DFT results

We ran r2SCAN meta-GGA on Ca₂Ga₅Sn [Cmcm, orthorhombic] and found that its NN Ga–Ga separation is 2.53 Å, its dNN(Ga–Sn) is 2.67 Å, its dNN(Ca–Ga) is 3.16 Å and its dNN(Ca–Sn) is 3.32 Å.
When ScTi₃Ru₄ [Pmmm, orthorhombic] is calculated with r2SCAN meta-GGA, the ε2^inter(0.5 eV) is 19, the ε2^inter(0.75 eV) is 15, the ε2^inter(1 eV) is 6.3, the ε2^inter(1.25 eV) is 9.4, the ε2^inter(1.5 eV) is 21 and the ε2^inter(2 eV) is 35.
When Zr₆PdBi₂ [P6̄2m, hexagonal] is calculated with r2SCAN meta-GGA, the electronic density of states at the Fermi level N(EF) is 0.65 per eV per atom.
We ran r2SCAN meta-GGA on orthorhombic MnCoGe and found that its (ρλ)_max (worst transport axis) is 43.4 ×10⁻¹⁶ Ω m² and its transport spin polarization Pt is 98 %.
When HfTiInN [P-3m1] is calculated with r2SCAN meta-GGA, the electronic density of states at the Fermi level N(EF) is 0.41 per eV per atom.
When Rb₆HgS₄ [P6₃mc, hexagonal] is calculated with r2SCAN+rVV10 shifted to the HSE06 gap, the index of refraction at 589 nm for light polarized perpendicular to the c-axis is 2.10 and the refractive index at 589 nm for light polarized along c is 2.08.
When SrMg₃₀FeO₃₂ [P4/mmm, tetragonal] is calculated with r2SCAN+U shifted to the HSE06 gap, the RI (long-wavelength limit) is 1.74, the electronic contribution to the dielectric constant is 3.02, the real part of the complex refractive index at 589 nm is 1.76, the long-wavelength refractive-index anisotropy is 0.002, the Δn at 589 nm is 0.003 and the νd is 53.
When BaPdRuO₆ [P312, trigonal] is calculated with r2SCAN meta-GGA, the plasma frequency ωp is 0.83 eV, the √⟨v_F²⟩ is 1.16 ×10⁵ m/s, the electrical resistivity times electron MFP is 88.0 ×10⁻¹⁶ Ω m², the lowest Drude plasma frequency is 0.59 eV, the highest plasma frequency ωp in any direction is 0.92 eV and the ρλ product along the best axis is 73.3 ×10⁻¹⁶ Ω m².
When SrMgFe(PO₄)₂ [P1̄, triclinic] is calculated with r2SCAN+U shifted to the HSE06 gap, the RI (long-wavelength limit) is 1.69, the electronic contribution to the dielectric constant is 2.84, the real part of the complex refractive index at 589 nm is 1.70, the long-wavelength refractive-index anisotropy is 0.020, the Δn at 589 nm is 0.021 and the νd is 62.
When SrCaAu2Al2 [P-3m1] is calculated with r2SCAN meta-GGA, the (ρλ)_max (worst transport axis) is 32.5 ×10⁻¹⁶ Ω m².
We ran r2SCAN+U on Ca₂Cr₂O₇ [C2/m, monoclinic] and found that its Curie-Weiss temperature θCW is 307 K.
When VMoN₂ [P6₃/mmc, hexagonal] is calculated with r2SCAN meta-GGA, the free-carrier plasma energy without interband screening is 3.71 eV, the lowest plasmon energy ħω_pl is 15.13 eV, the αs (opaque sample) is 46 %, the light transmittance τv of a 10 nm layer is 30 % and the average interband ε₂ between 800 and 2500 nm is 32.